Computed values

BiPOS2 (P4/nmm, No. 129) by BEEF-vdW → computed E_gap 0.28 eV
CN6O (Pnma), +2.25% biaxial strain in the (001) plane, other dimensions held by rev-vdW-DF2 → computed E_gap 3.51 eV
Zn2SiO4 (I4/mmm) by HSE → computed E_gap 3.20 eV; vs lab value: Zn2SiO4 (willemite, R-3): band gap 5.4 eV
SrAg2SnSe4 (I-42m), on the lattice of CaAg2SnSe4 by HSE → computed E_gap 1.67 eV